compound & space group & system & functional & remark & result \\
\hline
Sr₃GaO & No. 74 & (1 2 1) surface plane & RPBE & on (121), next to Ga and Sr & Ea(N₂(g) dissociative adsorption, RPBE) 0.93 eV; RPBE transition-state energy for N₂ dissociation 0.93 eV; dissociative chemisorption energy of N₂ with fragments on neighbouring sites at the RPBE level -0.95 eV \\
ScTi₂Ru₄Bi & No. 139 & (1 1 0) surface plane & RPBE & on the TiRu side of (110), nearest to Ru & Ea(N₂(g) dissociative adsorption, RPBE) 0.08 eV \\